DFT results

At the DFT-HSE06 level, OsTlBr6 (R-3m, No. 166) shows a calculated band gap of 1.32 eV.

According to DSH, germanium carbide (GeC) (P3m1, No. 156) has a calculated band gap of 2.86 eV.

According to optB88-vdW, Ti6In2O (Fm-3m, No. 225) (remark: doubtful: the gap is so narrow that the bands may be crossed or inverted) has a calculated band gap of 0.12 eV.

At the HISS level, TlSe-type InGaSe2 (+2.4% uniaxial deformation along [110]) shows a calculated band gap of 0.38 eV.